{"formula": "amorphous Ga2O3", "case": "O atom (bonded to 3 Ga at 1.86 to 2.03 Å), defect-free, quenched sample 6", "xc": "r²SCAN with semicore states", "remark": "such values missed their lab check; a learned potential made the glass", "nuclear quadrupole coupling constant C_Q of ¹⁷O [MHz]": 4.04}
{"formula": "isolated Pt adatom at the A step of stepped Os(0001) (square microfacet)", "xc": "transition-state theory on r²SCAN+rVV10", "remark": "this method missed its lab check on barriers", "hop frequency per pathway for crossing the descending step at 25 °C [s⁻¹]": 91000, "hop frequency per pathway for crossing the descending step at 100 °C [s⁻¹]": 2.6e+06, "hop frequency per pathway for crossing the descending step at 250 °C [s⁻¹]": 1.2e+08, "hop frequency per pathway for crossing the descending step at 400 °C [s⁻¹]": 1e+09}
{"formula": "HfZrO4", "sg": "Pc", "case": "Al on Hf's site next to Y on Hf's site, polar orthorhombic phase, Hf and Zr in alternate (001) planes, charge -1, spin 1/2, about C1 symmetry, nucleus: Zr with 7 O at 2.02 to 2.33 Å, 2.33 Å from the atom with the most spin", "xc": "DD-PBE0 on HSE06 geometries", "remark": "this charge is never the stable one; the isotropic part lacks core polarization", "⁹¹Zr anisotropic hyperfine coupling constant b (A∥ = a + 2b) [MHz]": -0.30}
{"formula": "(La, P):Hf0.5Zr0.5O2, antipolar orthorhombic Pbca, La/(all cations) = 6.25%, P/(all cations) = 6.25%", "case": "relaxed lattice parameters and positions (zero stress), one Hf14Zr14La2P2O64 SQS, no configurational averaging", "xc": "r²SCAN+rVV10", "remark": "not checked against measurements", "shortest axis of the pseudocubic unit cell [Å]": 5.115, "pseudocubic lattice parameter bpc, with apc ≤ bpc ≤ cpc [Å]": 5.115, "length of the longest pseudocubic cell edge [Å]": 5.252}
{"formula": "amorphous oxide of Ga and Zn in the atomic ratio 1:5", "case": "Zn atom (bonded to 4 O; 3.86 Å from the defect) at interstitial H (charge -1; as a hydroxyl; nearest metals Zn at 2.5 Å, Zn at 2.5 Å, Zn at 3.3 Å, Zn at 3.4 Å and Zn at 3.6 Å)", "xc": "HSE06 on r²SCAN geometries", "remark": "such values missed their lab check; a learned potential made the glass; it may ionize in a larger cell; metals trap two of the electrons, and in HSE06 such forms are almost never as stable as charge +1", "⁶⁷Zn quadrupolar coupling constant C_Q [MHz]": 21.4}
{"formula": "clean anatase TiO2(101) surface", "case": "ordered monolayer of the carboxylic acid C13H23F3O2 (R-COOH → RCOO* + H*, R = 12,12,12-trifluorododecyl, H* on a surface anion), packing density 2.58 molecules/nm², 1 per supercell", "xc": "optB88-vdW on rev-vdW-DF2 geometries", "remark": "not checked against measurements", "reaction energy per molecule relative to the uncoated surface and gas-phase molecules (negative = favorable) [eV]": -2.78}
{"formula": "CH3C/Ir(100)", "case": "simulation cell of 1.19 nm² in the surface plane", "xc": "rev-vdW-DF2", "work function at an adsorbate density of 10.1 nm⁻² [eV]": 3.17, "mean net charge per adsorbate from Bader analysis, coverage 10.1 per nm² [e]": -0.32}
{"formula": "GB diffusion of Zr in bcc Mo (along the Σ5(310)[001] STGB)", "xc": "DFT (r2SCAN)", "remark": "this method missed its lab check; may depend on the cell's width", "Zr interstitial/interstitialcy migration energy, [001] direction [eV]": 0.92, "Zr interstitial/interstitialcy migration energy, [1-30] direction [eV]": 2.77}